Simulation summary

With r²SCAN+rVV10, we obtain for amorphous SiO2 bearing 4.1 Si-CH3 per nm², with adsorbed SiCl4 (molecular adsorption, coverage 0.69 nm⁻²) (remark: one small patch, and a learned potential made the glass; at best metastable, as a reacted form is lower in r2SCAN+rVV10) a nearest nonbonded approach of adsorbate Cl to surface H of 2.84 Å and a largest Si-Cl bond length change upon adsorption of 0.006 Å.

Calculations on MoOCl4 on 1 ML OH-capped 4H-SiC(0001) (one OH atop each top Si) (molecular adsorption, coverage 1.02 nm⁻²) with r²SCAN+rVV10 (remark: the gap nearly closes, so it's sensitive to the cell and method; an idealized termination) yield a nearest nonbonded approach of adsorbate Cl to surface H of 2.60 Å, a largest Mo-Cl bond length change upon adsorption of 0.010 Å and a largest Mo-O bond length change upon adsorption of -0.002 Å.